{"formula": "B2 InY", "xc": "optB88-vdW", "remark": "without LO-TO splitting", "highest phonon wavenumber at q = 0 (without LO–TO splitting) [cm^-1]": 123}
{"formula": "hexagonal FeNbS2Te2", "sg": "P-6m2", "xc": "rev-vdW-DF2", "magnetization M [Bohr magnetons per atom]": 0.25}